DFT results

Formula, Space group, System, Functional, Remark, Surface formation energy [J/m2]
RbCrF6, R-3, "(11-20) surface plane, thickness t = 11.3 Å", rMS-RPBEl, doubtful: it includes the strain energy of another functional's geometry, -0.01
LaPtAs, I41md, "(110) surface, 7.4 Å film", DFT-PBEsol, -, 1.08
TiMo2Ga2, P4/mbm, "(100) surface plane, thickness t = 13.3 Å", DFT-r2SCAN, -, 2.76
CaBi, P4/mmm, "(110) surface, 5.2 Å film", WC, doubtful: it includes the strain energy of another functional's geometry, 0.62
D024 TiPt3, P63/mmc, "(0001) surface, 4.5 Å film", DFT-r2SCAN, -, 1.87
Sc5Sb4S, I4/mmm, "(110) surface plane, thickness t = 11.4 Å", r²SCAN+D3(BJ)-ATM+SOC, doubtful: it includes the strain energy of another functional's geometry, 0.63
CoNi, Pnma, "(001) surface plane, thickness t = 9.9 Å", DFT-HSE06, doubtful: it includes the strain energy of another functional's geometry, 1.70
Fr2TlRhF6, Fm-3m, "(110) surface plane, thickness t = 9.8 Å", TM, doubtful: it includes the strain energy of another functional's geometry, 0.37